crystal  space group  method  calculated band gap [eV]  experiment
LaPd4Se2  P42/mnm  r²SCAN  0.0  -
AgCuF6  P312, trigonal  HSE  2.3  -
Rb2NaNpSe4  P2/m  HSE  0.9  -
In5La4Sc  P4/mmm, tetragonal  r²SCAN  0.0  -
BiPdTe  Pmn21, orthorhombic  HSE  0.0  BiPdTe (C2): band gap = 0 eV (a metal, no gap)
AsTeU  I4/mmm, tetragonal  HSE  0.0  band gap = 0 eV (UGeTe type, metallic, no gap)
Ba2Ga5Pd3  Ibam, orthorhombic  r²SCAN  0.0  -
Ag (silver)  Im-3m, cubic  r²SCAN  0.0  Ag (Fm-3m): band gap = 0 eV (a metal, no gap)
Ag5O4PSe  P4/nmm, tetragonal  HSE  1.4  -
Pt2Zn  C2/m, monoclinic  r²SCAN  0.0  -
Ag2BaO2  I41/amd, tetragonal  GW (G0W0 from r2SCAN)  3.3  -
Nb3S6V  P6322, hexagonal  HSE  0.1  -